Calculated properties

monoclinic Ni8RhW2 [C2/m] / DFT (PBEsol) (remark: without LO-TO splitting) / highest Γ-point phonon frequency: 281 cm-1
tetragonal AgAu8 [I4/mmm] / EAM (force field) / V/N: 17 Å³ per atom
orthorhombic F5HHfK2 [Amm2], at 16 GPa / DFT (PBEsol) / photon energy at which the absorption coefficient reaches 10 μm⁻¹: 5.659 eV / reflectance at 589 nm: 6.989 % / real part of the complex refractive index at 589 nm: 1.719 / k (589 nm): 0.000 / k (193 nm): 0.585
monoclinic Ga4Hg2In [C2/m] / DFT (PBEsol) / calculated band gap: 0.0 eV